{"formula": "W4Ni", "sg": "I4/m, tetragonal", "xc": "PBEsol", "electronic DOS in a window of about ±0.4 eV centered on the Fermi energy [states/eV per atom]": 0.961}
{"formula": "CdY3Al2", "sg": "P4/mmm, tetragonal", "xc": "PBEsol", "bulk modulus K [GPa]": 66}
{"formula": "SrRhNiSb2", "sg": "P4/nmm, tetragonal", "xc": "PBEsol", "electronic DOS in a window of about ±0.4 eV centered on the Fermi energy [states/eV per atom]": 0.601}
{"formula": "SnGeO4", "sg": "Cmmm, orthorhombic", "xc": "SevenNet-l3i5 (machine-learned potential)", "formation energy [eV/atom]": -1.58}
{"formula": "ZrTiTa2Co2", "sg": "Cmmm, orthorhombic", "case": "1 + 1 superlattice", "xc": "LDA", "remark": "doubtful: it includes the strain energy of another functional's geometry", "formation energy [eV/atom]": -0.28}
{"formula": "CsCl-type TaW", "xc": "TM", "electronic DOS in a window of about ±0.4 eV centered on the Fermi energy [states/eV per atom]": 0.759}
{"formula": "Ti4ZnGaN2", "sg": "P-6m2, hexagonal", "case": "1 + 1 superlattice", "xc": "LDA", "electronic DOS in a window of about ±0.4 eV centered on the Fermi energy [states/eV per atom]": 0.467}
{"formula": "YSiGe", "sg": "P6/mmm, hexagonal", "case": "4 + 4 superlattice", "xc": "PET-OMAD-S (machine-learned potential)", "formation energy [eV/atom]": -0.58}
{"formula": "ZnPd3", "sg": "P63/mmc", "xc": "r2SCAN", "remark": "doubtful: it includes the strain energy of another functional's geometry", "formation energy [eV/atom]": -0.31}
{"formula": "Nb6AlSb", "sg": "F4132, cubic", "case": "2 + 2 superlattice", "xc": "r2SCAN", "volume per atom [Å3/atom]": 17.9}
{"formula": "HfPdRuCu", "sg": "P4/mmm, tetragonal", "case": "1 + 1 superlattice", "xc": "HSE06", "calculated energy band gap [eV]": 0.00}
{"formula": "Zr2WSiGe", "sg": "Pmc21, orthorhombic", "case": "2 + 2 superlattice", "xc": "PBEsol", "formation energy [eV/atom]": -0.74}
{"formula": "CdHgMg4S2Te3Se", "sg": "Cm", "case": "2 + 2 superlattice", "xc": "r2SCAN", "average electron effective mass [m_0]": 0.15}
{"formula": "SrRhNiBi2", "sg": "P4/nmm, tetragonal", "xc": "r2SCAN", "formation energy [eV/atom]": -0.41}
{"formula": "NiAs-type AlAs", "observed": "bulk modulus 73 GPa (NiAs type, high-pressure phase, extrapolated to zero pressure, EDXD)", "xc": "PBEsol", "bulk modulus K [GPa]": 90}
{"formula": "bcc Mo", "observed": "shear modulus 120 GPa (bcc), Young's modulus 325 GPa (bcc), C11 460 GPa (bcc), C12 176 GPa (bcc, single crystal, 298 K), C44 110 GPa (single crystal, 293 K, ultrasonic), Poisson's ratio 0.293 (fiber)", "xc": "PET-OMAD-S (machine-learned potential)", "isotropic shear modulus μ (Hill approximation) [GPa]": 92.32, "Hill-averaged Young's modulus [GPa]": 247.5, "elastic stiffness coefficient c11 [GPa]": 425.0, "elastic stiffness coefficient c12 [GPa]": 175.3, "elastic stiffness coefficient c44 [GPa]": 75.31, "ν_VRH": 0.341}
{"formula": "MnFeIr4Co2", "sg": "Pmmm, orthorhombic", "case": "1 + 1 superlattice", "xc": "HSE06", "calculated energy band gap [eV]": 0.00}
{"formula": "SiGeO4", "sg": "I-4", "case": "1 + 1 superlattice", "xc": "LAK", "remark": "doubtful", "hole conductivity effective mass (directional harmonic mean) [m_0]": 5.418}
{"formula": "Nb2Mo2C3", "sg": "R-3m, rhombohedral", "case": "2 + 2 superlattice", "xc": "HSE06", "calculated energy band gap [eV]": 0.00}
{"formula": "Fe4Al3Si", "sg": "P4/mmm, tetragonal", "xc": "MACE-MPA-0 (machine-learned potential)", "volume per atom [Å3/atom]": 11.3}
{"formula": "A-type Nd2O3", "observed": "density 7.2 g/cm³, a = 3.85, c = 6.02 Å (D5_2 type)", "xc": "PBEsol", "volumetric mass density [g cm⁻³]": 7.714, "mean distance to the closest neighbouring atom [Å]": 2.339, "lattice parameter a [Å]": 3.771, "lattice parameter c [Å]": 5.880, "mean bond length at the Nd site for 7-fold coordination [Å]": 2.429}
{"formula": "Ca4LaLuGe2N2", "sg": "P4/mmm, tetragonal", "case": "2 + 2 superlattice", "xc": "PBEsol", "formation energy [eV/atom]": -0.98}
{"formula": "Hf2C", "sg": "P-3m1, trigonal", "xc": "MS2", "remark": "doubtful: it includes the strain energy of another functional's geometry", "formation energy [eV/atom]": -0.64}
{"formula": "CoPt2NiAl4", "sg": "Pmmm, orthorhombic", "xc": "PBEsol", "total magnetic moment per atom [μ_B/atom]": 0.09}
{"formula": "AlB2", "sg": "P6/mmm, hexagonal", "observed": "a = 3.006, c = 3.255 Å, density 3.19 g/cm³ (298 K)", "xc": "PBEsol", "lattice parameter a [Å]": 2.998, "lattice parameter c [Å]": 3.260, "volumetric mass density [g cm⁻³]": 3.181, "mean distance to the closest neighbouring atom [Å]": 1.946, "mean bond length at the Al site for 12-fold coordination [Å]": 2.377}
{"formula": "Nd2InTl", "sg": "P4/mmm, tetragonal", "xc": "PBEsol+SOC", "total magnetic moment per atom [μ_B/atom]": 1.91}
{"formula": "Mn4Al2InGa", "sg": "P4/mmm, tetragonal", "case": "1 + 1 superlattice", "xc": "PET-OMat-S (machine-learned potential)", "formation energy [eV/atom]": -0.10}
{"formula": "BaCaZn2Bi2H2", "sg": "Pm, monoclinic", "case": "1 + 1 superlattice", "xc": "r2SCAN", "calculated energy band gap [eV]": 0.80}
{"formula": "Cs2AuCuTeSe", "sg": "Cm", "case": "1 + 1 superlattice", "xc": "DD-r²SCANH", "calculated energy band gap [eV]": 3.24}
{"formula": "Sn3Ge3S2Se2Te2", "sg": "Pmm2", "case": "1 + 1 superlattice", "xc": "HSE06", "formation energy [eV/atom]": -0.18}
{"formula": "Hf3Zr3Pt4Ni2", "sg": "Pm, monoclinic", "case": "1 + 1 superlattice", "xc": "HSE06", "formation energy [eV/atom]": -0.99}
{"formula": "AgCuCdSnSe2S2", "sg": "C2, monoclinic", "case": "1 + 1 superlattice", "xc": "HSE06", "calculated energy band gap [eV]": 0.83}